| formula | system | method | remark | log10(k_rev/s⁻¹) with zero-point energy correction at 125 °C | log10(k_rev/s⁻¹) with zero-point energy correction at 400 °C |
|---|---|---|---|---|---|
| SiO2 layer on Si(110) | Si dangling bond (backed by three Si, a centre of the Pb family) near the interface, 0.7 Å into the Si from interface 2, total charge 0, reaction: Si• + HF → Si-F + H | HSE06 + transition-state theory with a kT/h prefactor | one path at one site in one model; the released atom ends up bonded, not free; an end point may not be fully relaxed; more than one step, with one saddle converged; not checked against measurements | 1.5 | 6.4 |